K9O2Br3F (space group P-3m1) by r2SCAN+rVV10 → first-neighbor distance r(K–O) 2.52 Å, first-neighbor distance r(K–F) 2.69 Å, first-neighbor distance r(K–Br) 3.67 Å